First-principles data

crystal & case & theory & remark & O 1s XPS binding energy referred to the vacuum level of the surface before adsorption and calibrated to a single measured peak [eV] & O 1s binding energy shift relative to the substrate peak [eV] & O 1s XPS shift due to initial-state effects, measured from the substrate's own peak [eV] & final-state component of the O 1s CLS (referenced to the substrate line) [eV] \\
\hline
α-quartz SiO2(0001) with 9.7 geminal silanols per nm² & surface O atom (bonded to Si, and to Si of the adsorbate; accepting an H bond from O; 0.1 Å above the adsorbate-free surface's top heavy atom) beside the adsorbed product of the step O-H* + SiMe3(NMe2) → O-SiMe3* + HNMe2, coverage 0.70 per nm² & r2SCAN ΔSCF on r2SCAN+rVV10 geometries & its lab check passed, but had no case like this; the product may have lower forms & 537.67 & -0.34 & -0.22 & -0.12 \\